## BaPbSr2Ti4O12 [P4/mmm]
r²SCAN results
remark: doubtful: the cell and its end members may not have kept one structure
ΔE_mix vs. P4/mmm BaSrTi2O6 and P4/mmm PbSrTi2O6: 0.241 meV/atom